an O vacancy near the interface of amorphous Al2O3 on amorphous InGaZn4O7, 1.9 Å into the amorphous Al2O3 from interface 1, at a site bonded to 4 Al, Fermi level at the VBM of amorphous InGaZn4O7, against O2 molecules by HISS (remark: one site in one model; not checked against measurements) → defect formation energy E_f for q = 0 6.60 eV
CH3N on the Si-terminated (110) surface of Mo3Si by optB88-vdW//rev-vdW-DF2 (remark: the same calculation in rev-vdW-DF2 missed its lab check) → formation energy referenced to gas-phase CH4, NH3 and H2 0.31 eV
interstitial O in non-crystalline Ga-Zn oxide of metal ratio Ga:Zn = 1:1, site forming a peroxide O–O dimer in charge state 0, first O bound to Zn (1.96, 1.98 Å), second to Ga (1.91 Å) and Zn (2.17 Å), Fermi energy at the conduction band edge, with respect to ½O2 by HISS (remark: a learned potential made the glass; not checked against measurements, and a related check on crystals missed; one site in one model) → E^f (q = 0) 0.90 eV, E^f (q = -2) -2.45 eV
Al(CH3)3I adsorbed on Mo(111) by optB88-vdW//rev-vdW-DF2 (remark: the same calculation in rev-vdW-DF2 missed its lab check) → E_f (vs. Al(s), CH4(g), HI(g), H2(g)) -1.84 eV
CHCHCC on the Al-terminated (110) surface of Al3Ti by r²SCAN+rVV10//rev-vdW-DF2 (remark: the same calculation in rev-vdW-DF2 missed its lab check) → formation energy relative to CH4(g) and H2(g) 5.99 eV
NH adsorbed on Al/Ir-terminated IrAl(110) by optB88-vdW//rev-vdW-DF2 (remark: the same calculation in rev-vdW-DF2 missed its lab check) → formation energy relative to NH3(g) and H2(g) -0.20 eV
interstitial N2 molecule in a-InGaO with In:Ga = 1:2, site beside a cavity, molecular N2 when q = 0, no metal–N bond at either end, n-type limit with EF at the CBM, vs. N2 gas by r²SCAN (remark: a learned potential made the glass; not checked against measurements; without dispersion; one site in one model) → E^f (q = 0) 2.01 eV
near-interfacial H_i defect in an a-Al2O3/a-SiO2 stack, amorphous SiO2 layer, 5.1 Å away from interface 1, bonded to 1 oxygen when the charge is +1 and to 1 silicon when it is -1, Fermi level at the top of the valence band of amorphous Al2O3, with respect to H2 molecules by HISS (remark: one site in one model; not checked against measurements) → defect formation energy E_f for q = 0 2.26 eV
O_i defect in amorphous In-Ga-Zn oxide, cation ratio In:Ga:Zn = 5:1:6, where the defect of charge 0 is a peroxide species, first O coordinated to Ga at 1.88 Å and Zn at 1.98 Å, second to Zn at 1.98 and 2.01 Å, EF at the bottom of the conduction band, with respect to 1/2 O2 by HISS (remark: a learned potential made the glass; not checked against measurements, and a related check on crystals missed; a single hole may be bound too weakly; one site in one model; includes a lasting rearrangement of the glass) → E^f (q = -1) 0.03 eV
cyclo[C(CH2CH3)(SiH)CHCHCHCH] adsorbate on the Ru/Si-terminated (110) facet of RuSi (CsCl type) by RPBE//rev-vdW-DF2 (remark: the same calculation in rev-vdW-DF2 missed its lab check) → formation energy referenced to gas-phase CH4, SiH4 and H2 8.07 eV
F_i defect in amorphous In-Ga-Zn oxide, cation ratio In:Ga:Zn = 1:1:2, fluoride when the charge is -1, F bridging Zn, Zn and In at 2.05, 2.36 and 2.53 Å respectively, Fermi level at the CB minimum, μ_F taken from ½F2 by HSE (remark: a learned potential made the glass; not checked against measurements; one site in one model) → E^f (q = -1) -3.04 eV
interstitial O in non-crystalline In-Ga oxide of metal ratio In:Ga = 1:1, at a site where it rests at charge 0 as a peroxide ion, with O bonded to In at 2.24 Å, In at 2.39 Å, In at 2.63 Å, and O bonded to In at 2.13 Å, In at 2.17 Å, Ga at 2.34 Å, Fermi level at the conduction band minimum, against ½O2 by HSE (remark: a learned potential made the glass; not checked against measurements, and a related check on crystals missed; one site in one model) → E^f (q = 0) 1.07 eV, E^f (q = -2) -1.13 eV
interstitial H near the Si3N4/Si(001) interface, 1.3 Å into the amorphous Si3N4 from interface 2, bonded to 1 N at charge +1, bonded to 1 Si at charge -1, Fermi level at the VBM of Si, against H2 molecules by r²SCAN (remark: one site in one model; not checked against measurements) → defect formation energy E_f for q = +1 -0.91 eV
TiCpCl2 adsorbed on Si-terminated TiSi(210) (axes b < c < a) by rev-vdW-DF2 (remark: this method missed its lab check) → E_f (vs. Ti(s), CH4(g), HCl(g), H2(g)) 0.01 eV
Cl_i defect in amorphous In-Ga-Zn oxide, cation ratio In:Ga:Zn = 1:2:1, at a site hosting a chloride anion at q = -1, Cl coordinated to two Zn (2.27 Å, 2.67 Å), EF = EC, ½Cl2 reference by HSE06 (relaxed in HSE06) (remark: a learned potential made the glass; not checked against measurements; one site in one model) → E^f (q = -1) -0.58 eV
interstitial Cl in amorphous In-Ga-Zn oxide (In:Ga:Zn = 2:1:2), at a site where it rests at charge -1 as a chloride ion, with Cl bonded to Zn at 2.26 Å, Ga at 2.37 Å, Fermi level at the conduction band minimum, against ½Cl2 by r²SCAN (remark: a learned potential made the glass; not checked against measurements; one site in one model; includes a lasting rearrangement of the glass) → E^f (q = -1) -0.29 eV